Simulation summary

gas-phase electron-impact dissociative ionization e + SeHCl → SeCl⁺ + H + 2e by CCSD(T)//ωB97X-D3(BJ) (remark: not checked against measurements) -> 0 K thermochemical limit for the reaction 12.35 eV
bond-breaking step RuO4* → RuO3* + oxygen adatom on ruthenium (0001) with a preadsorbed CO density of 5.9 nm⁻², slab area 1.02 × 10⁻¹⁴ cm² per cell by rev-vdW-DF2 (remark: this method missed its lab check on clean surfaces' barriers; the clean surface's value is doubtful) -> ΔE_TS relative to the clean surface (gas-phase reference for both) 0.55 eV